Calculated properties

## aqueous cleavage of the Si-Si bond of SiF-Si at a corner of a ten-atom cage cut from silicon and capped with H, as on a (111) face (a cluster model of silicon) by HF with H3O⁺, 3 further explicit waters, etchant at 1 mol/L, its parts already together, associative path
ωB97M-V/SMD//B3LYP-D4 results
remark: this method missed its lab check
Gibbs free energy barrier at 25 °C (largest rise from the reactants or any preceding minimum): 120.7 kJ mol⁻¹
base-10 logarithm of the per-bond Eyring rate in s⁻¹ at 25 °C and a pre-associated etchant concentration of 1 mol L⁻¹: -8.4

## amorphous oxide with a metal composition of In:Ga:Zn = 2:1:3, Zn atom (bonded to 4 O; 3.78 Å from the defect) at an O vacancy holding two H (charge 0; as two H on metals; the missing O was bonded to 3 In and 1 Zn; nearest metals In at 2.0 Å, Zn at 2.3 Å, In at 2.5 Å, In at 2.5 Å and Zn at 2.6 Å)
DFT-r2SCAN results
remark: such values missed their lab check; a learned potential made the glass
⁶⁷Zn NQCC (C_Q): -17.0 MHz
asymmetry η_Q of the quadrupole coupling tensor: 0.30